DFT results

Crystal & Space group & System & Functional & Remark & Result & experiment \\
\hline
Gd$_{2}$SiMoO$_{8}$ & I$\bar{4}$, No. 82 & biaxially strained by +1.5% in the (001) plane, cell otherwise fixed & CHGNet 0.3.0 (machine-learned potential) & - & E$_{strained}$ − E$_{unstrained}$ 5.092 meV/atom; mean in-plane stress σ$_{∥}$ (positive = tensile) 4.397 GPa & - \\
NaHP2O6 & R32 & - & DFT (PBEsol) & - & ΔH$_{f}$ -1.37 eV atom⁻¹ & - \\
Pt$_{5}$ZnAs (platinum zinc arsenide) & P4/mmm, No. 123 & - & DFT-LDA & - & DOS near E$_{F}$ (about ±0.2 eV) 0.466 states/eV per atom & - \\
scandium aluminate (ScAlO$_{3}$) & R3c, No. 161 & [0001] axis strained uniaxially by -1.2% & MS2 & - & calculated direct band gap 5.378 eV & - \\
CdZn$_{2}$S$_{3}$ (cadmium zinc sulfide) & P3m1, No. 156 & (0001) in-plane biaxial strain of -1.6% & DFT (PBEsol) & - & electron effective mass 0.15 m0 & - \\
wurtzite magnesium telluride & - & under an applied pressure of 3 GPa & r²SCAN0 & - & calculated band gap 4.59 eV & MgTe (β, wurtzite, P63mc) at ambient pressure: band gap = 3.49 eV (direct) \\
MgFeO$_{2}$ (magnesium iron oxide) & Pmmm, No. 47 & (001) in-plane biaxial strain of +0.5% & DFT (PBE) & doubtful & DOS near E$_{F}$ (about ±0.4 eV) 0.644 states/eV per atom & - \\
HfSi2C3 & I-4m2 & - & DFT (PBEsol) & - & V/N 12.0 Å³/atom & - \\
PbYGaO$_{4}$ (lead yttrium gallium oxide) & I4mm, No. 107 & - & MACE-MPA-0+D3(BJ) (machine-learned potential) & - & V/N 12.9 Å³/atom & - \\
Na$_{2}$MgSe$_{2}$ (sodium magnesium selenide) & Ibam, No. 72 & [001] axis strained uniaxially by +2.4% & DFT-LDA & - & V/N 24.5 Å³/atom & - \\
Cs2MoCl3Br3 & R3m & - & PET-OMat-S (machine-learned potential) & without LO-TO splitting & highest Γ-point phonon frequency 299 cm-1 & - \\
ZrTaSi2 & Pmmn & - & rSCAN & doubtful: it includes the strain energy of another functional's geometry & ΔH$_{f}$ -0.41 eV atom⁻¹ & - \\
GeSiO$_{4}$ & Cc, No. 9 & (100) in-plane biaxial strain of +2% & BLYP & - & calculated band gap 4.63 eV & - \\
K$_{3}$SI & R3, No. 146 & - & DFT (PBE) & - & V/N 44.3 Å³/atom & - \\
Fe$_{3}$NiSi$_{8}$ (iron nickel silicide) & Pmmm, No. 47 & - & DFT (PBEsol) & - & DOS near E$_{F}$ (about ±0.4 eV) 0.585 states/eV per atom & - \\
Ti$_{3}$O (titanium oxide) & P312, No. 149 & - & DFT (PBEsol) & - & ΔH$_{f}$ -1.49 eV atom⁻¹ & - \\
HfZrTiS6 & P3m1 & - & MACE-MPA-0 (machine-learned potential) & without LO-TO splitting & highest Γ-point phonon frequency 330 cm-1 & - \\
Pt-Fe compound Pt$_{3}$Fe & P4/mmm, No. 123 & [100] axis strained uniaxially by +1.6% & DFT-LDA & - & c-axis length 3.781 Å; density 18.86 g/cm^3; average nearest-neighbor distance 2.689 Å; shortest Fe–neighbor distance in the first coordination shell 2.689 Å; longest Fe–X distance (X = first-shell neighbor) 2.732 Å; mean transverse normal strain -0.543 % & unstrained Pt3Fe (isoferroplatinum, Pm-3m): density = 18.42 g/cm³ (calculated from X-ray cell) \\
WSO$_{6}$ & P42$_{1}$2, No. 90 & - & DFT (PBEsol) & - & hole effective mass (harmonic mean over directions) 0.720 m0 & - \\
Rb2ZnNiCl6 & P-3m1 & - & rSCAN & - & maximum spin magnetic moment on a single atom 1.568 μB & - \\
Cd$_{7}$SSe$_{2}$Te$_{4}$ & Cm, No. 8 & biaxially strained by +1.6% in the (001) plane, cell otherwise fixed & Stillinger-Weber (force field) & - & E$_{strained}$ − E$_{unstrained}$ 5.196 meV/atom; mean in-plane stress σ$_{∥}$ (positive = tensile) 1.653 GPa & - \\
MnBi$_{2}$Te$_{4}$ (manganese bismuth telluride) & R$\bar{3}$m, No. 166 & uniaxial ε_[11$\bar{2}$0] = +4.5%, ε$_{⊥}$ = 0 & DFT-LDA & not the ground state & net spin moment 0.71 μ_B/atom & - \\
gamma-TaNO & - & uniaxial ε_[010] = -1.5%, ε$_{⊥}$ = 0 & DFT (PBEsol) & - & average nearest-neighbor distance 1.937 Å; shortest Ta–neighbor distance in the first coordination shell 1.904 Å; longest Ta–X distance (X = first-shell neighbor) 2.306 Å & - \\
2H delafossite copper aluminum oxide & - & - & DFT (PBEsol) & - & energy relative to the P3m1 phase -473.1 meV/atom & - \\